{"formula": "KNa2CdBiO", "sg": "Cmcm", "case": "start: HSE06", "xc": "G0W0 from HSE06 with spin-orbit coupling", "margin of the class by G0W0 [eV]": 0.40, "inversion energy by G0W0 (negative if inverted) [eV]": -0.85, "lasting inversion energy by G0W0 [eV]": -0.40}
{"formula": "NaZnBi intermetallic", "sg": "Pnma", "case": "start: HSE06", "xc": "G0W0 from HSE06 with spin-orbit coupling", "margin of the class by G0W0 [eV]": 0.58, "inversion energy by G0W0 (negative if inverted) [eV]": -0.58, "lasting inversion energy by G0W0 [eV]": -0.58}
{"formula": "In3AlBi4 intermetallic", "sg": "P-43m", "case": "start: HSE06", "xc": "G0W0 from HSE06 with spin-orbit coupling", "margin of the class by G0W0 [eV]": 1.51, "inversion energy by G0W0 (negative if inverted) [eV]": -1.51, "lasting inversion energy by G0W0 [eV]": -1.51}
{"formula": "Bi4Te5Se", "sg": "P2/m", "case": "start: HSE06", "xc": "G0W0 from HSE06 with spin-orbit coupling", "margin of the class by G0W0 [eV]": 0.38, "inversion energy by G0W0 (negative if inverted) [eV]": -0.38, "lasting inversion energy by G0W0 [eV]": -0.38}